Simulation summary

Task: estimate the GGA-PBE result for Ti$_{2}$Pb$_{4}$Sb$_{2}$O$_{13}$ (space group Imm2) (biaxial ε$_{∥}$ = -0.75%, (100) plane).
Answer: strain energy 1.384 meV/atom and average in-plane stress (σ$_{xx}$ + σ$_{yy}$)/2 (tensile > 0) -1.865 GPa

Q: What does PET-OMat-S (machine-learned potential) give for a sheet of Sn$_{2}$HfS$_{5}$Se (isotropic in-plane strain of -1.2%)?
A: The strain energy is 2.952 meV/atom and the mean in-plane 2D stress (positive = tensile) is -1.020 N/m.

Task: estimate the r²SCAN result for SnPbCd2Zn4Te8 (space group Pm) (+2.4% biaxial strain in the (010) plane, other dimensions held).
Answer: strain energy 7.470 meV/atom and average in-plane stress (σ$_{xx}$ + σ$_{yy}$)/2 (tensile > 0) 1.545 GPa

Task: estimate the PET-MAD-S 1.6 (machine-learned potential) result for Al$_{2}$YLaO$_{6}$ (space group R32) (biaxial ε$_{∥}$ = -1%, (0001) plane).
Answer: strain energy 3.136 meV/atom and average in-plane stress (σ$_{xx}$ + σ$_{yy}$)/2 (tensile > 0) -4.824 GPa

Q: What does MACE-MPA-0 (machine-learned potential) give for RuBiO$_{3}$ (space group R3c) (+1.2% uniaxial strain parallel to [0001])?
A: The strain energy is 0.396 meV/atom and the longitudinal stress in uniaxial tension (+) or compression (−) is 0.825 GPa.

Task: estimate the GGA-PBEsol result for BeZnSe2 (space group P3m1) (+3% shear strain between [1-100] and [0001]).
Answer: strain energy 1.714 meV/atom and shearing stress 0.929 GPa

Q: What does PET-MAD-S 1.6 (machine-learned potential) give for rock-salt SnTe (space group Fm-3m) (+2% biaxial strain in the (110) plane)?
A: The strain energy is 5.541 meV/atom and the average in-plane stress (σ$_{xx}$ + σ$_{yy}$)/2 (tensile > 0) is 1.338 GPa.

Q: What does PET-OMat-S (machine-learned potential) give for W2N (space group P-31m) (-2% biaxial strain in the (0001) plane)?
A: The strain energy is 10.49 meV/atom and the average in-plane stress (σ$_{xx}$ + σ$_{yy}$)/2 (tensile > 0) is -7.322 GPa.

Task: estimate the GGA-PBEsol result for LiNbO3-type ZnSnO3 (space group R3c) (+2% uniaxial strain along [11-20], other dimensions held) (remark: doubtful).
Answer: strain energy 3.965 meV/atom

Task: estimate the PET-MAD-S 1.6 (machine-learned potential) result for Nb$_{2}$TaC$_{3}$ (space group R32) (+1.5% uniaxial strain parallel to [0001]).
Answer: strain energy 4.185 meV/atom and longitudinal stress in uniaxial tension (+) or compression (−) 7.567 GPa

Q: What does SevenNet-l3i5 (machine-learned potential) give for ordered EuSe$_{0.5}$Te$_{0.5}$ (space group R-3m) (biaxial ε$_{∥}$ = +1.6%, (0001) plane)?
A: The strain energy is 2.668 meV/atom and the average in-plane stress (σ$_{xx}$ + σ$_{yy}$)/2 (tensile > 0) is 0.812 GPa.

Q: What does PET-OMAD-S+D3(BJ) (machine-learned potential) give for 1T-HfS$_{2}$ (space group P-3m1) (biaxial ε$_{∥}$ = +3%, (0001) plane)?
A: The strain energy is 17.39 meV/atom and the average in-plane stress (σ$_{xx}$ + σ$_{yy}$)/2 (tensile > 0) is 4.484 GPa.

Q: What does GGA-PBE give for Cd2SeTe (space group R3m) (-2.4% biaxial strain in the (0001) plane)?
A: The strain energy is 8.532 meV/atom and the average in-plane stress (σ$_{xx}$ + σ$_{yy}$)/2 (tensile > 0) is -1.766 GPa.

Task: estimate the GGA-PBE result for a sheet of In3GaSe4 (+4.8% uniaxial strain in its plane, at right angles to a shortest lattice vector, other dimensions held).
Answer: strain energy 11.68 meV/atom and uniaxial stress (tension positive) 2.323 N/m

Task: estimate the PET-OMat-S+D3(BJ) (machine-learned potential) result for 2H-SiC (biaxial ε$_{∥}$ = +1%, (0001) plane).
Answer: strain energy 3.843 meV/atom and average in-plane stress (σ$_{xx}$ + σ$_{yy}$)/2 (tensile > 0) 5.832 GPa

Q: What does SevenNet-l3i5 (machine-learned potential) give for SrZn2Ge2 (space group I4/mmm) (+2% uniaxial strain along [100])?
A: The strain energy is 1.193 meV/atom and the longitudinal stress in uniaxial tension (+) or compression (−) is 0.899 GPa.

Q: What does PET-OMat-S (machine-learned potential) give for calcite-type VBO$_{3}$ (biaxial ε$_{∥}$ = +2.4%, (0001) plane)?
A: The strain energy is 13.07 meV/atom and the average in-plane stress (σ$_{xx}$ + σ$_{yy}$)/2 (tensile > 0) is 9.134 GPa.

Task: estimate the GFN1-xTB (tight binding) result for wurtzite GaAs (space group P63mc) (+2.25% shear strain between [11-20] and [1-100]).
Answer: strain energy 1.135 meV/atom and shearing stress 0.680 GPa

Q: What does PET-OMAD-S (machine-learned potential) give for ZnSr$_{2}$S$_{3}$ (space group Pnma) (biaxial ε$_{∥}$ = +1.2%, (001) plane)?
A: The strain energy is 1.971 meV/atom and the average in-plane stress (σ$_{xx}$ + σ$_{yy}$)/2 (tensile > 0) is 1.131 GPa.

Q: What does rigid-ion Morse (force field) give for ordered Mg$_{0.125}$Zn$_{0.875}$O (space group Pm) (biaxial ε$_{∥}$ = +1.6%, (010) plane)?
A: The strain energy is 3.037 meV/atom and the average in-plane stress (σ$_{xx}$ + σ$_{yy}$)/2 (tensile > 0) is 2.712 GPa.

Q: What does GGA-PBEsol give for ordered Hf$_{0.5}$Ti$_{0.5}$O$_{2}$ (space group P4/nbm) (biaxial ε$_{∥}$ = -0.8%, (001) plane)?
A: The strain energy is 2.094 meV/atom and the average in-plane stress (σ$_{xx}$ + σ$_{yy}$)/2 (tensile > 0) is -3.753 GPa.

Task: estimate the LAK result for PbSn4Se5 (space group I4/mmm) (-1.6% biaxial strain in the (001) plane).
Answer: strain energy 5.826 meV/atom and average in-plane stress (σ$_{xx}$ + σ$_{yy}$)/2 (tensile > 0) -1.984 GPa

Q: What does MACE-MPA-0 (machine-learned potential) give for HfZrO4 (space group Pc) (-1% biaxial strain in the (100) plane)?
A: The strain energy is 2.917 meV/atom and the average in-plane stress (σ$_{xx}$ + σ$_{yy}$)/2 (tensile > 0) is -3.935 GPa.

Task: estimate the PET-OMAD-S+D3(BJ) (machine-learned potential) result for LiSbO3 (space group R-3) (-4.5% biaxial strain in the (11-20) plane, other dimensions held).
Answer: strain energy 30.46 meV/atom and average in-plane stress (σ$_{xx}$ + σ$_{yy}$)/2 (tensile > 0) -11.09 GPa